Simulation summary

[transition-state theory on r2SCAN+rVV10] single Cr adatom at a close-packed step of Ir(100) (remark: this method missed its lab check on barriers): rate per path of hopping along the step's foot (25 °C) = 310 s⁻¹, rate per path of hopping along the step's foot (100 °C) = 36000 s⁻¹, rate per path of hopping along the step's foot (250 °C) = 8.2e+06 s⁻¹, rate per path of hopping along the step's foot (400 °C) = 1.7e+08 s⁻¹
[rev-vdW-DF2] HCHO* on Cl-precovered Ru(0001), 5.9 Cl nm⁻², cell cross-section 1.02 nm^2: net Bader charge on the adsorbate = -0.55 e, work function change on adsorption = 0.08 eV, highest harmonic wavenumber of the adsorbate = 2985 cm-1
[r2SCAN ΔSCF on r2SCAN+rVV10 geometries] amorphous SiO2 slab with 2.1 –OSiMe3/nm² and 2.1 OH/nm² on its surface, C atom (in C3H6O; bonded to O and 2 C, and to C of the surface) of reacted acetone (turned into C4H9O (with CH3 from the slab, on Si)), surface coverage 0.69 nm⁻² (remark: its lab check passed, but had no case like this; one small patch, and a learned potential made the glass; the surface is metastable, as it has a lower form; other products may be lower): core-level C 1s binding energy (from the vacuum level of the adsorbate-free surface, calibrated to one measured line) = 291.43 eV
[HSE06 ΔSCF on r2SCAN+rVV10 geometries] fluorinated (001) surface of monoclinic HfO2 with a bridging F coverage of 7.6 nm⁻², surface Hf atom (bonded to 4 O and 2 F, and to O of the adsorbate; 1.0 Å below the adsorbate-free surface's top heavy atom) beside intact adsorbed acetic acid, surface coverage 0.95 nm⁻² (remark: its lab check passed, but had no case like this; one of several forms of this termination; the surface is metastable, as it has a lower form; less sure for a transition metal in a compound): core-level Hf 4f7/2 binding-energy shift (relative to the substrate's own line) = 0.31 eV
[PBEsol on r2SCAN+rVV10 geometries] a shorted capacitor of polar (Pca21) Hf0.5Zr0.5O2 (001) between RuAl(110) electrodes, 8 cation planes thick, ordered alloy, CsCl-type RuAl strained to fit the film, abrupt single-domain model, polarization counted from cubic fluorite, with 1 O removed for each outermost cation at its top interface, polarized away from the top interface (remark: not checked against measurements): shift of the top interface's electron barrier from the stoichiometric interface's = -0.14 eV
[DFT-r2SCAN] low-density a-InGaZnO4 (ρ = 5.24 g/cm³), O atom (bonded to 1 In, 1 Ga and 1 Zn; to 1 In, 1 Ga and 2 Zn without the defect; 2.75 Å from the defect) at an O vacancy with one H 3.1 Å away (charge -1; as H on metal; the missing O was bonded to 1 In, 2 Ga and 1 Zn; the metals nearest to the vacant site are Zn at 1.6 Å, In at 2.0 Å, Ga at 2.3 Å, In at 3.2 Å and Ga at 3.4 Å) (remark: such values missed their lab check; a learned potential made the glass; it may ionize in a larger cell; metals trap two of the electrons, and in HSE06 such forms are almost never as stable as charge +1): quadrupole coupling C_Q of ¹⁷O = 5.22 MHz, field-gradient asymmetry η = 0.18
[r2SCAN+rVV10] bare AlN(10-10), band of the C-H stretch of CH3 bonded to N (the 2nd highest in wavenumber of 6 such; 2 modes per cell) at the reacting site after the step Hf(NMe2)4 → Hf(NMe2)3* + NMe2*, 0.9 nm² cell (remark: the product may have lower forms): mean length of the stretching bonds = 1.087 Å, Cartesian force constant between the bond's two atoms (along the bond) = 30.9 eV/Å²
[PBEsol on r2SCAN geometries] Co_i in amorphous Y2Si2O7, q = 0 e, averaged over the simulation cells (remark: not checked against measurements; a learned potential made the glass): barrier to migrate 10 Å from its lowest site = 1.59 eV
[r2SCAN+rVV10] Co adatom on bare GaAs(110) (remark: this method missed its lab check on barriers; the adatom is metastable, as it's lower once it enters or rearranges the surface; it may sink or react before it hops; it lies within the top layers, so is no ordinary adatom; the saddle lies beneath the surface): hopping diffusion barrier in the second easiest direction = 0.778 eV
[HISS] C (space group No. 227), Li_{C} center, net spin moment: 2 μB for charge -1, 1 μB for charge -2 (remark: such values missed their lab check): emission width at 0 K (electron capture at charge -1) = 0.31 eV, emission width at 0 K (hole capture at charge -2) = 0.29 eV
[HSE06 ΔSCF on r2SCAN geometries] cubic AlAs, C_{As}–Vac_{As} pair, charge 0, atom: Al with 1 C at 1.95 Å and 2 As at 2.46 Å, 1.9 Å from the defect (remark: such values missed their lab check, which had only other elements; one k-point can split like atoms by about 0.3 eV): core-level Al 2p binding-energy shift (relative to the perfect crystal) = 0.55 eV
[rev-vdW-DF2//r2SCAN+rVV10] am-Al2O3 with 7.2 F per nm² of surface, ligand transfer F* + CCl4 → Cl* + CFCl3, which hands Cl to a top Al atom (originally bonded to 2 O and 2 F), 1.11 nm^2 surface supercell (remark: not checked against measurements; one patch of a glass that a learned potential made; the surface is metastable, as it has a lower form): adsorption energy before reaction (negative if bound) = -0.50 eV, reaction energy (from the separated reactants to the separated products) = 0.08 eV, reaction energy (from the separated reactants to the adsorbed products, before desorption) = -0.29 eV, desorption energy of the gaseous product = 0.37 eV